CuAl₅ intermetallic (space group P4/mmm) | DFT (r2SCAN) | width of the hyperbolic region: 0.00 eV | average imaginary part of the interband relative permittivity (800–2500 nm): 63
Y₂Ni₄InSi₃ (yttrium nickel indium silicide) (space group P4̄m2) | DFT (r2SCAN) | width of the hyperbolic region: 0.00 eV | average imaginary part of the interband relative permittivity (800–2500 nm): 26
Ca₃Ni₇In₂ intermetallic (space group R3̄m) | DFT (r2SCAN) | width of the hyperbolic region: 0.00 eV | average imaginary part of the interband relative permittivity (800–2500 nm): 43
Ba₂MgAg₄Ga₃ intermetallic (space group P4̄m2) | DFT (r2SCAN) | width of the hyperbolic region: 0.00 eV | average imaginary part of the interband relative permittivity (800–2500 nm): 38
Ca4PdGa3 (space group Pmm2) | DFT (r2SCAN) | width of the hyperbolic region: 0.00 eV | average imaginary part of the interband relative permittivity (800–2500 nm): 30
Y₃RhAu₂Zn₃ intermetallic (space group P6̄2m) | DFT (r2SCAN) | width of the hyperbolic region: 0.00 eV | average imaginary part of the interband relative permittivity (800–2500 nm): 41
Sr₂Rh₅Ga₄ intermetallic (space group Fmmm) | DFT (r2SCAN) | width of the hyperbolic region: 0.00 eV | average imaginary part of the interband relative permittivity (800–2500 nm): 40
Ba₇Ru₄O₁₅Cl₂ (space group R3̄m) | DFT (r2SCAN) | width of the hyperbolic region: 0.30 eV | average imaginary part of the interband relative permittivity (800–2500 nm): 1.8
PtGaSi (platinum gallium silicide) (space group P4/nmm) | DFT (r2SCAN) | width of the hyperbolic region: 0.00 eV | average imaginary part of the interband relative permittivity (800–2500 nm): 24
SrRhGe3 (space group I4mm) | DFT (r2SCAN) | width of the hyperbolic region: 0.00 eV | average imaginary part of the interband relative permittivity (800–2500 nm): 47
TbCu₂Ge₂ (terbium copper germanide) (space group I4/mmm) | DFT (r2SCAN) | width of the hyperbolic region: 0.00 eV | average imaginary part of the interband relative permittivity (800–2500 nm): 25
Mg8NiGa2 (space group C2/m) | DFT (r2SCAN) | width of the hyperbolic region: 0.00 eV | average imaginary part of the interband relative permittivity (800–2500 nm): 44
ScPd2Si2 (space group I4/mmm) | DFT (r2SCAN) | width of the hyperbolic region: 0.00 eV | average imaginary part of the interband relative permittivity (800–2500 nm): 26
AgGa₂Sn₂ intermetallic (space group P4/mbm) | DFT (r2SCAN) | width of the hyperbolic region: 0.00 eV | average imaginary part of the interband relative permittivity (800–2500 nm): 84
CoRh2Al4 (space group P4/mmm) | DFT (r2SCAN) | width of the hyperbolic region: 0.00 eV | average imaginary part of the interband relative permittivity (800–2500 nm): 27
CaAu3InAl (space group C2/c) | DFT (r2SCAN) | width of the hyperbolic region: 0.00 eV | average imaginary part of the interband relative permittivity (800–2500 nm): 53